We ran MACE-MPA-0 (machine-learned potential) on Sr2MgAl2In in Cm and found that its K0 is 36 GPa.
When BaMg2SeS2 in Immm (+1.5% [001] uniaxial strain) is calculated with r2SCAN meta-GGA, the computed band gap Eg is 2.28 eV.
When BaAg2MoS4 in I222 is calculated with r2SCAN meta-GGA (remark: not the ground state), the magnetization M is 0.25 μB/atom.
When hexagonal yttrium oxide in P-3m1 is calculated with HSE12, the computed minimum direct band gap is 6.583 eV. When Y2O3 (cubic, Ia-3) is measured, the band gap is 5.6 eV.
We ran WC on TiNbGa6 in P4/mmm and found that its average volume per atom is 15.6 A^3/atom.
When ZnCo3N in Pm-3m is calculated with r2SCAN meta-GGA, the density of states within about 0.4 eV of the Fermi energy is 0.615 states/eV per atom, the DOS spin polarization near EF is -50.08 %, the highest zone-center phonon frequency of the computed cell is 653.6 cm-1 and the highest spin magnetic moment among all atomic sites is 1.226 μ_B.
We ran HSE06 hybrid DFT on CsAgPo in P4/nmm (ε_biax = +3% in the (001) plane) (remark: without LO-TO splitting) and found that its highest optical phonon frequency at Γ is 81 cm-1.
When tungsten digermanide (WGe2) in I4/mmm (+1.5% [100] uniaxial strain) is calculated with r2SCAN meta-GGA, the lattice constant c is 8.162 Å, the ρ_calc is 12.00 g/cm³, the mean nearest-neighbor separation is 2.669 Å, the shortest Ge nearest-neighbour distance is 2.649 Å, the longest Ge–X distance (X = first-shell neighbor) is 2.763 Å and the average strain perpendicular to the loading direction is -0.329 %. Experimentally, WGe2 (β, C11b MoSi2-type, I4/mmm) has a = 3.32, c = 8.192 Å (high-pressure synthesised phase). Experimentally, unstrained WGe2 (MoSi2 type, I4/mmm) has a density of 12.1 g/cm³ (X-ray density, Ge-rich limit of homogeneity range, X-ray powder diffraction).
When lutetium oxide (Lu2O3) in Pnma is calculated with r2SCAN meta-GGA, the computed band gap Eg is 3.29 eV. Experimentally, Lu2O3 (cubic, Ia-3) has a band gap of 5.8 eV.
When Ta3Mo2Rh in P4/mmm is calculated with HSE06 hybrid DFT, the computed band gap Eg is 0.00 eV.
We ran N12 on NiAs-type palladium monotelluride (ε_biax = +0.5% in the (0001) plane) (remark: without LO-TO splitting) and found that its highest optical phonon frequency at Γ is 190 cm-1.
We ran HSE06 hybrid DFT on potassium hexafluoroniobate (KNbF6) in Fm-3m and found that its computed band gap Eg is 7.84 eV.